DFT results

| crystal | system | functional | remark | C_Q (e²qQ/h) of ⁶⁷Zn [MHz] |
|---|---|---|---|---|
| amorphous In-Ga-Zn-O (In:Ga:Zn = 1:2:1) | Zn atom (bonded to 4 O; 3.59 Å from the defect) at an O vacancy (charge +2; the missing O was bonded to 2 Ga and 1 Zn; nearest metals Ga at 2.5 Å, Zn at 2.7 Å, Ga at 2.7 Å, Ga at 2.9 Å and Ga at 3.1 Å) | LAK on r2SCAN geometries | such values missed their lab check; a learned potential made the glass | -36.1 |